Simulation summary

[rVV10] WMo2VS8 [P3m1, trigonal], neutral W-on-Mo antisite defect (site 1 of 2), 36 atoms per supercell: mean outward shift of the defect site's first shell of neighbours = -0.002 Å, largest shift of a host atom = 0.005 Å
[DFT-HSE06] SrSn2Se3 [P-3m1], (10-10) surface, 7.4 Å film: ionization potential = 5.16 eV
[DFT-r2SCAN] BaGaTaO5 [C2/c, monoclinic]: volume = 14.5 Å³ per atom
[DFT-HSE06] Ti9Zn3CN2 [P-3m1, trigonal]: calculated band gap = 0.00 eV